Calculated properties

Formula	Space group	System	Functional	Remark	Result
breaking of the Sc-O bond in a cluster model of Sc2O3, ScCl2(H2O)-OSc(OH)2(H2O), on reaction with H3PO4 in the aqueous phase	-	with 3 extra explicit water molecules and 1 M etchant, route where the new group first attaches to the metal	ωB97M-V/SMD//B3LYP-D4	this method missed its lab check; in ωB97M-V/SMD it lies below a neighboring minimum, so is no barrier from that side; includes the metal's uptake of water; the metal may hold too few waters; forms with a further bridge, which can be much lower, were left out	ΔG(separated reactants → TS2) at 25 °C (H transfer) -132.7 kJ/mol
bare amorphous HfO2	-	C atom (bonded to 3 H and C) of intact adsorbed EtOH, coverage 0.84 per nm²	HSE06 ΔSCF on r²SCAN+rVV10 geometries	its lab check passed, but had no case like this; one small patch, and a learned potential made the glass; at best metastable, as a reacted form is lower	C 1s BE (vs. E_vac of the adsorbate-free surface, one-point calibration to experiment) 290.63 eV
β-Si3N4(0001) with 6.0 NH2 and 6.0 NH per nm²	-	Hf atom (in a molecule with no bond to the surface; bonded to 4 O) of intact adsorbed Hf(OtBu)4, coverage 0.67 per nm²	r²SCAN+rVV10	-	minimum Hf–O bond length 1.91 Å; largest bond length d(Hf–O) 1.94 Å; z − z(top heavy atom of the adsorbate-free surface) 3.8 Å
niobium subnitride	P-31m, trigonal	O_i center, at 1 bar O2, assuming no compound formation	r²SCAN+rVV10 on rescaled r²SCAN geometries	not checked against measurements; beyond the dilute limit, so only a formal value	log10 of the equilibrium concentration of dissolved O in atoms per host atom at 100 °C 32.9; log10 of the equilibrium concentration of dissolved O in atoms per host atom at 400 °C 15.8; log10 of the equilibrium concentration of dissolved O in atoms per host atom at 800 °C 8.0
gaseous GaCp3	-	name: tris(cyclopentadienyl)gallium	binary-encounter-Bethe (BEB) theory on G0W0 levels//ωB97X-D3(BJ)	not checked against measurements	total ionization cross section at an incident electron energy of 10 eV 1.52 Å²; total ionization cross section at an incident electron energy of 12 eV 3.73 Å²; total ionization cross section at an incident electron energy of 15 eV 8.36 Å²; total ionization cross section at an incident electron energy of 20 eV 16.9 Å²; total ionization cross section at an incident electron energy of 30 eV 29.1 Å²; total ionization cross section at an incident electron energy of 50 eV 38.7 Å²
AbC AcB-stacked antiparallel heterobilayer of CdI2-type ZnBr2 (top) and ZrSe2 (bottom)	-	stacking listed bottom to top, anions in uppercase, layers strained to a common in-plane lattice constant	LDA	not checked against measurements	valence-band maximum (VBM) vs. vacuum above the slab -5.421 eV; CBM energy referenced to the top-surface vacuum level -5.254 eV
pristine CoSi2(111) terminated by a complete Si–Co–Si triple layer	-	surface Si atom (bonded to 3 Co and 2 Si, and to Cl of the adsorbate; 0.1 Å below the adsorbate-free surface's top heavy atom; one of 2 alike) beside intact adsorbed SnCl4, surface concentration Γ = 0.91 nm⁻²	r²SCAN+rVV10	partly dissociated, with a bond stretched by over 18%; at best metastable, as a reacted form is lower	minimum Si–Co bond length 2.21 Å; largest bond length d(Si–Co) 2.33 Å; lower end of the Si–Si bond-length range 2.54 Å; longest Si-Si bond distance 2.59 Å; length of the Si-Cl bond to the adsorbed species 2.26 Å
hydroxylated bixbyite In2O3(111), with 3.4 bridging OH per nm²	-	N atom (in C8H24N4Ta; bonded to 2 C and Ta, and to In of the surface) of the adsorbed product of the step O-H* + Ta(NMe2)5 → O-Ta(NMe2)4* + HNMe2, coverage 0.56 per nm²	r²SCAN+rVV10	the product may have lower forms	minimum N–C bond length 1.46 Å; largest bond length d(N–C) 1.47 Å; internuclear distance of the nitrogen-tantalum bond 2.30 Å; N–In(surf) bond length 2.36 Å; z − z(top heavy atom of the adsorbate-free surface) 0.8 Å
wurtzite aluminium nitride	-	Y_Al–Si_Al, in the q = +1 charge state	r2SCAN	-	q_Bader(Al) averaged over 2 atoms 3.5 Å from the defect center 2.40 e; Bader partial charge q on one nitrogen atom lying 3.6 Å from the defect center -2.27 e; Bader partial charge q on one aluminum atom lying 4.0 Å from the defect center 2.40 e; q_Bader(Al) averaged over 3 atoms 4.1 Å from the defect center 2.40 e; Bader partial charge q on one aluminum atom lying 4.2 Å from the defect center 2.40 e; Bader partial charge q on one aluminum atom lying 4.7 Å from the defect center 2.40 e
cubic yttrium sesquioxide	-	Zr_Y–Zr_Y, most favourable atomic arrangement for each defect charge	DD-r²SCAN	the pair may not be bound; not checked against measurements	lowest eigenvalue of the elastic dipole tensor in charge state +2, with the Fermi level at the VBM (positive for lattice expansion) -15.2 eV; P2 (principal elastic dipole components ordered P1 ≤ P2 ≤ P3, positive = expansive), q = +2, EF = E_VBM -13.5 eV; elastic dipole tensor, max. principal value (q = +2, EF at VBM, > 0 for expansion) -12.0 eV
alpha-aluminum(III) oxide	R-3c, rhombohedral	C_Al–C_Al, charge -2, Ci symmetry, local vibrational mode: the 2nd highest of 5, shared by the defect's C and C	PBEsol at r²SCAN's lattice	its lab check passed, but had no case like this	harmonic wavenumber ν̃ 1468 1/cm
F_O in amorphous In-Ga-Zn-O (In:Ga:Zn = 2:3:1)	-	host O site with Ga/Zn/Zn/In neighbours originally at 1.91/1.95/1.98/2.20 Å	HSE06 (relaxed in HSE06)	a learned potential made the glass; not checked against measurements; one site in one model; one of its charges may have a lower form; the ion has left its site, so it's more like an interstitial near a neutral vacancy; a lower form of another sort isn't counted	trap depth Ec − Et (+/−) -0.45 eV